DFT results

crystal  space group  functional  result
Li2MgN2H2  Pbcn  r²SCAN  N quadrupolar coupling constant CQ (absolute value) 2.92 MHz; highest zero-field quadrupole resonance frequency of the N nuclei 2.28 MHz; Vzz at the H nucleus 3.79 ×10²¹ V/m²; EFG asymmetry parameter η at the H site 0.03; H quadrupolar coupling constant CQ (absolute value) 0.262 MHz; highest zero-field quadrupole resonance frequency of the H nuclei 0.199 MHz
Ag2Sc2TiS6  P-31m  r²SCAN  S quadrupolar coupling constant CQ (absolute value) 6.29 MHz; highest zero-field quadrupole resonance frequency of the S nuclei 3.56 MHz
Rb₂RuF₈  No. 12  r²SCAN  Ru quadrupolar coupling constant CQ (absolute value) 32.4 MHz; highest zero-field quadrupole resonance frequency of the Ru nuclei 9.65 MHz
SrInGa₂  No. 62  r²SCAN  In quadrupolar coupling constant CQ (absolute value) 83.7 MHz; highest zero-field quadrupole resonance frequency of the In nuclei 13.0 MHz
AlVTe2O8  P21/c  r2SCAN+rVV10  V quadrupolar coupling constant CQ (absolute value) 3.59 MHz; highest zero-field quadrupole resonance frequency of the V nuclei 0.729 MHz
Mn2CoAl  P4mm  r²SCAN  Al quadrupolar coupling constant CQ (absolute value) 1.04 MHz; highest zero-field quadrupole resonance frequency of the Al nuclei 0.312 MHz
La₂Pd₄InSn  No. 164  r²SCAN  In quadrupolar coupling constant CQ (absolute value) 358 MHz; highest zero-field quadrupole resonance frequency of the In nuclei 59.7 MHz; Vzz at the Sn nucleus 7.30 ×10²¹ V/m²; EFG asymmetry parameter η at the Sn site 0.00
BaHf(PO₄)₂  No. 164  r²SCAN  Hf quadrupolar coupling constant CQ (absolute value) 761 MHz; highest zero-field quadrupole resonance frequency of the Hf nuclei 163 MHz; Vzz at the P nucleus -3.48 ×10²¹ V/m²; EFG asymmetry parameter η at the P site 0.00
Mg₂PdSn  No. 123  r²SCAN  Pd quadrupolar coupling constant CQ (absolute value) 56.7 MHz; highest zero-field quadrupole resonance frequency of the Pd nuclei 17.0 MHz; Vzz at the Sn nucleus -5.76 ×10²¹ V/m²; EFG asymmetry parameter η at the Sn site 0.00
Ba₃MgTiWO₉  No. 186  r²SCAN  Ti quadrupolar coupling constant CQ (absolute value) 15.4 MHz; highest zero-field quadrupole resonance frequency of the Ti nuclei 3.31 MHz; Vzz at the W nucleus -0.30 ×10²¹ V/m²; EFG asymmetry parameter η at the W site 0.00
LiMn(CO₃)(SO₄)  No. 4  r2SCAN+U  S quadrupolar coupling constant CQ (absolute value) 4.38 MHz; highest zero-field quadrupole resonance frequency of the S nuclei 2.32 MHz
ScAu₈Zn₂  No. 12  r²SCAN  Zn quadrupolar coupling constant CQ (absolute value) 5.87 MHz; highest zero-field quadrupole resonance frequency of the Zn nuclei 1.74 MHz
HfV₂B₄  No. 71  r²SCAN  V quadrupolar coupling constant CQ (absolute value) 4.30 MHz; highest zero-field quadrupole resonance frequency of the V nuclei 0.871 MHz
LaScMoO₆  No. 149  r²SCAN  Sc quadrupolar coupling constant CQ (absolute value) 5.77 MHz; highest zero-field quadrupole resonance frequency of the Sc nuclei 1.24 MHz; Vzz at the Mo nucleus 0.52 ×10²¹ V/m²; EFG asymmetry parameter η at the Mo site 0.00; Mo quadrupolar coupling constant CQ (absolute value) 0.275 MHz; highest zero-field quadrupole resonance frequency of the Mo nuclei 0.082 MHz
Mg₂PdAl₃  No. 194  r²SCAN  Pd quadrupolar coupling constant CQ (absolute value) 71.9 MHz; highest zero-field quadrupole resonance frequency of the Pd nuclei 21.6 MHz; Vzz at the Al nucleus 1.20 ×10²¹ V/m²; EFG asymmetry parameter η at the Al site 0.12; Al quadrupolar coupling constant CQ (absolute value) 4.24 MHz; highest zero-field quadrupole resonance frequency of the Al nuclei 1.27 MHz
K₂TiI₂Cl₄  No. 139  r2SCAN+rVV10  Ti quadrupolar coupling constant CQ (absolute value) 28.8 MHz; highest zero-field quadrupole resonance frequency of the Ti nuclei 6.16 MHz; Vzz at the I nucleus 28.5 ×10²¹ V/m²; EFG asymmetry parameter η at the I site 0.00; I quadrupolar coupling constant CQ (absolute value) 474 MHz; highest zero-field quadrupole resonance frequency of the I nuclei 142 MHz
KNaTl₂Cl₈  No. 82  r2SCAN+rVV10  Na quadrupolar coupling constant CQ (absolute value) 0.419 MHz; highest zero-field quadrupole resonance frequency of the Na nuclei 0.210 MHz
Pb₂InAlS₅  No. 36  r²SCAN  Al quadrupolar coupling constant CQ (absolute value) 4.68 MHz; highest zero-field quadrupole resonance frequency of the Al nuclei 1.34 MHz
SrPt₂ZnAl  No. 119  r²SCAN  Zn quadrupolar coupling constant CQ (absolute value) 5.64 MHz; highest zero-field quadrupole resonance frequency of the Zn nuclei 1.69 MHz; Vzz at the Al nucleus -0.46 ×10²¹ V/m²; EFG asymmetry parameter η at the Al site 0.00; Al quadrupolar coupling constant CQ (absolute value) 1.63 MHz; highest zero-field quadrupole resonance frequency of the Al nuclei 0.488 MHz
LaTaN₂  No. 62  r²SCAN  Ta quadrupolar coupling constant CQ (absolute value) 1237 MHz; highest zero-field quadrupole resonance frequency of the Ta nuclei 265 MHz
Ra₂SrReO₆  No. 148  r²SCAN  O quadrupolar coupling constant CQ (absolute value) 0.897 MHz; highest zero-field quadrupole resonance frequency of the O nuclei 0.246 MHz
NiNpCl₆  No. 162  r2SCAN+U+rVV10  Cl quadrupolar coupling constant CQ (absolute value) 16.8 MHz; highest zero-field quadrupole resonance frequency of the Cl nuclei 9.11 MHz
CaMnNiGe₂  No. 119  r²SCAN  Mn quadrupolar coupling constant CQ (absolute value) 6.94 MHz; highest zero-field quadrupole resonance frequency of the Mn nuclei 1.93 MHz; Vzz at the Ni nucleus 1.13 ×10²¹ V/m²; EFG asymmetry parameter η at the Ni site 0.80; Ni quadrupolar coupling constant CQ (absolute value) 4.42 MHz; highest zero-field quadrupole resonance frequency of the Ni nuclei 2.43 MHz
CuZnSi₂O₆  No. 15  r2SCAN+U  Zn quadrupolar coupling constant CQ (absolute value) 31.2 MHz; highest zero-field quadrupole resonance frequency of the Zn nuclei 9.19 MHz; Vzz at the Si nucleus -2.28 ×10²¹ V/m²; EFG asymmetry parameter η at the Si site 0.26
SrMg  No. 12  r²SCAN  Mg quadrupolar coupling constant CQ (absolute value) 1.03 MHz; highest zero-field quadrupole resonance frequency of the Mg nuclei 0.275 MHz
Ti₂CoNi  No. 123  r²SCAN  Co quadrupolar coupling constant CQ (absolute value) 13.3 MHz; highest zero-field quadrupole resonance frequency of the Co nuclei 2.78 MHz; Vzz at the Ni nucleus -0.81 ×10²¹ V/m²; EFG asymmetry parameter η at the Ni site 0.37; Ni quadrupolar coupling constant CQ (absolute value) 3.19 MHz; highest zero-field quadrupole resonance frequency of the Ni nuclei 1.63 MHz
Y2NiIrB2N2  P-4m2  r²SCAN  N quadrupolar coupling constant CQ (absolute value) 0.299 MHz; highest zero-field quadrupole resonance frequency of the N nuclei 0.268 MHz
NbPd₆Ga  No. 123  r²SCAN  Ga quadrupolar coupling constant CQ (absolute value) 1.14 MHz; highest zero-field quadrupole resonance frequency of the Ga nuclei 0.571 MHz
CsRb₂H₃  No. 164  r2SCAN+rVV10  Rb quadrupolar coupling constant CQ (absolute value) 3.30 MHz; highest zero-field quadrupole resonance frequency of the Rb nuclei 1.65 MHz
NaLi₂CrCl₆  No. 15  r2SCAN+U  Li quadrupolar coupling constant CQ (absolute value) 0.042 MHz; highest zero-field quadrupole resonance frequency of the Li nuclei 0.024 MHz; Vzz at the Cr nucleus -1.93 ×10²¹ V/m²; EFG asymmetry parameter η at the Cr site 0.10; Cr quadrupolar coupling constant CQ (absolute value) 6.98 MHz; highest zero-field quadrupole resonance frequency of the Cr nuclei 3.50 MHz
BaLaZn₂  No. 123  r²SCAN  La quadrupolar coupling constant CQ (absolute value) 38.3 MHz; highest zero-field quadrupole resonance frequency of the La nuclei 8.22 MHz; Vzz at the Zn nucleus -1.14 ×10²¹ V/m²; EFG asymmetry parameter η at the Zn site 0.00; Zn quadrupolar coupling constant CQ (absolute value) 3.36 MHz; highest zero-field quadrupole resonance frequency of the Zn nuclei 1.01 MHz
Mn2AsPO7  Cm  r2SCAN+U  As quadrupolar coupling constant CQ (absolute value) 135 MHz; highest zero-field quadrupole resonance frequency of the As nuclei 67.5 MHz; Vzz at the P nucleus 5.47 ×10²¹ V/m²; EFG asymmetry parameter η at the P site 0.03